Computed values

r2SCAN+rVV10 run on Ag3GeTe4(100) surface (space group I-42m) (remark: perhaps lowered by a distortion) finished: surface energy per unit area = 0.37 J m-2
r2SCAN+rVV10 run on HgI3Li(100) surface (space group Cmc21) finished: surface energy per unit area = 0.20 J m-2
r2SCAN+rVV10 run on o-hafnium dioxide(111) surface (space group Pca21) (remark: may be polar) finished: surface energy per unit area = 1.91 J m-2
DFT-r2SCAN run on AgGeYb(10-10) surface (space group P-62m) finished: surface energy per unit area = 1.22 J m-2
DFT-r2SCAN run on B2 RuTi(100) surface (space group Pm-3m) finished: surface energy per unit area = 2.98 J m-2
DFT-r2SCAN run on GdMoO5(010) surface (space group P21/c) finished: surface energy per unit area = 0.42 J m-2
DFT-r2SCAN run on MgO2Zn(100) surface (space group Pna21) finished: surface energy per unit area = 1.30 J m-2
DFT-r2SCAN run on CuAl7 (space group Fm-3m), (100) surface finished: surface energy per unit area = 1.10 J m-2
DFT-r2SCAN run on AsGa8Mg4N15Sn4(20-1) surface (space group Cm) (remark: may be polar) finished: surface energy per unit area = 1.54 J m-2
DFT-r2SCAN run on Gd2Tl(21-30) surface (space group P63/mmc) finished: surface energy per unit area = 0.98 J m-2
DFT-r2SCAN run on AgCd2InS4(001) surface (space group Cm) (remark: may be polar) finished: surface energy per unit area = 0.52 J m-2
DFT-r2SCAN run on KGa(SO4)2 (potassium gallium sulfate) (space group C2/m), (001) surface plane finished: surface energy per unit area = 0.34 J m-2
DFT-r2SCAN run on AsHfOs(111) surface (space group F-43m) finished: surface energy per unit area = 1.31 J m-2
r2SCAN+rVV10 run on CdSe4Zn3(010) surface (space group Pmn21) finished: surface energy per unit area = 0.48 J m-2
DFT-r2SCAN run on In28Ga3BO48 (space group P-1), (1-11) surface finished: surface energy per unit area = 0.90 J m-2
DFT-r2SCAN run on Pd2Te (space group Pnma), (111) surface (remark: perhaps lowered by a distortion) finished: surface energy per unit area = 0.37 J m-2
r2SCAN+D4 run on ZrTaTe4 (space group P-3m1), (0001) surface finished: surface energy per unit area = 0.15 J m-2
DFT-r2SCAN run on La2Al2Sn (space group P4/mbm), (201) surface finished: surface energy per unit area = 0.86 J m-2
DFT-r2SCAN run on eta-MgZn2(0001) surface (space group P63/mmc) finished: surface energy per unit area = 1.01 J m-2
DFT-r2SCAN run on AuCdSm(0001) surface (space group P-62m) finished: surface energy per unit area = 1.11 J m-2
DFT-r2SCAN run on Fe9Hf2Zr(02-21) surface (space group R-3m) finished: surface energy per unit area = 2.45 J m-2
DFT-r2SCAN run on Ga16O32OsSn7(001) surface (space group Cm) finished: surface energy per unit area = 0.75 J m-2
r2SCAN+rVV10 run on SiF4 (tetrafluorosilane) (space group I-43m), (310) surface plane finished: surface energy per unit area = 0.12 J m-2
r2SCAN+rVV10 run on NSiTi3(011) surface (space group Cmcm) finished: surface energy per unit area = 2.65 J m-2
DFT-r2SCAN run on Ca2NiRh3(11-23) surface (space group R-3m), without spin polarization finished: surface energy per unit area = 1.57 J m-2
DFT-r2SCAN run on Ni7Si16V(211) surface (space group Fm-3m) finished: surface energy per unit area = 1.41 J m-2
DFT-r2SCAN run on CsPt(10-10) surface (space group P63/mmc) finished: surface energy per unit area = 0.24 J m-2
DFT-r2SCAN run on HfOsSi (space group Ima2), (110) surface finished: surface energy per unit area = 2.71 J m-2
r2SCAN+rVV10 run on Sb(N3)3 (antimony(III) azide) (space group P-1), (111) surface plane finished: surface energy per unit area = 0.20 J m-2
DFT-r2SCAN run on body-centered cubic vanadium metal(321) surface finished: surface energy per unit area = 2.89 J m-2 [measured: V (bcc, Im-3m): mean surface energy 2.5 J/m²]
DFT-r2SCAN run on La3N6Ti2(103) surface (space group I4/mmm) finished: surface energy per unit area = 1.15 J m-2
DFT-r2SCAN run on MgO6Sr3Ti(11-20) surface (space group R-3c) finished: surface energy per unit area = 1.11 J m-2